DFT results

Within ωB97M-V/SMD//B3LYP-D4, the aqueous cleavage of the Ti-O bond of TiF3-OTi(OH)3 (a cluster model of TiO2) by HF2⁻ (3 further explicit waters, etchant at 1 mol/L, a path on which the metal first binds the new group) (remark: this method missed its lab check; includes the metal's uptake of water; the metal may hold too few waters; forms with a further bridge, which can be much lower, were left out) is found to have an electronic energy of the third intermediate, bond-intact adduct with a new group other than water on the metal, measured from the separated reactants of -186.2 kJ mol⁻¹.